Computed values

We ran optB86b-vdW on a bilayer of α-In2Se3-type Ga2Te3 (fourfold side up) on α-In2Se3-type Ga2Te3 (fourfold side down) midway between AbBcA BcAaB and AbBcA CaBbC stacking (sites lettered from the bottom, anions in capitals) (remark: not checked against measurements; rough, as the gap is nearly or fully closed; a layer's own planes slip at some shifts, so it may keep its form only by symmetry; a layer's own planes begin to slip between the stable stackings; sensitive to the choice of valence shells) and found that its energy relative to AbBcA BcAaB stacking is 17.59 meV per unit cell. When an O atom (bonded to 2 In and 1 Zn at 1.96 to 2.16 Å) in amorphous In-Zn oxide (In:Zn = 5:1) (defect-free, quenched sample 4) is calculated with r²SCAN (remark: such values missed their lab check; a learned potential made the glass), the quadrupole coupling C_Q of ¹⁷O is -3.96 MHz and the field-gradient asymmetry η is 0.78.